Calculated properties

CdHfO7Si2 (C2, no. 5) by v2-sregTM -> electron effective mass 0.48 m_e
CuFeBr2I2 (P1), +2% biaxial strain in the (010) plane, other dimensions held by hybrid DFT (HSE06) (remark: doubtful) -> electron effective mass 8.37 m_e